1. amorphous InGaZnO4 generated with a cooling rate of 270 K/ps, Ga atom (bonded to 4 O; 3.25 Å from the defect) at an O vacancy holding two H (charge 0; as two H on metals; the missing O was bonded to 1 In, 1 Ga and 2 Zn; nearest metals Ga at 1.8 Å, Zn at 2.0 Å, In at 2.2 Å, Zn at 2.3 Å and In at 3.6 Å): HSE06 on r2SCAN geometries (remark: such values missed their lab check; a learned potential made the glass) quadrupole coupling C_Q of ⁷¹Ga 22.2 MHz
2. amorphous Ga2O3, Ga atom (bonded to 5 O; 3.95 Å from the defect) at interstitial H (charge -1; as a hydroxyl; nearest metals Ga at 2.4 Å, Ga at 2.7 Å, Ga at 2.8 Å, Ga at 2.9 Å and Ga at 3.1 Å): r²SCAN (remark: such values missed their lab check; a learned potential made the glass; metals trap two of the electrons, and in HSE06 such forms are almost never as stable as charge +1) quadrupole coupling C_Q of ⁷¹Ga -16.8 MHz, field-gradient asymmetry η 0.80
3. amorphous Ga-Zn mixed oxide with a molar Ga-to-Zn ratio of 5:1, Ga atom (bonded to 4 O; 3.81 Å from the defect) at interstitial H (charge -1; as a hydroxyl; nearest metals Ga at 2.3 Å, Zn at 2.8 Å, Ga at 3.0 Å, Ga at 3.1 Å and Ga at 3.1 Å): HSE06 on r2SCAN geometries (remark: such values missed their lab check; a learned potential made the glass; metals trap two of the electrons, and in HSE06 such forms are almost never as stable as charge +1) quadrupole coupling C_Q of ⁷¹Ga 12.6 MHz
4. amorphous 2:2:1 indium-gallium-zinc oxide, Ga atom (bonded to 4 O at 1.81 to 1.90 Å) (the lower in coupling of 2 such), pristine, quenched model 3: HSE06 on r2SCAN geometries (remark: such values missed their lab check; a learned potential made the glass) quadrupole coupling C_Q of ⁷¹Ga 17.1 MHz